Simulation summary

| Crystal | Symmetry | Method | Phonon-limited resistivity at 300 K [μΩ cm] |
|---|---|---|---|
| CaMg2Au4 intermetallic | I4/mmm, tetragonal | DFT (r2SCAN) | 11 |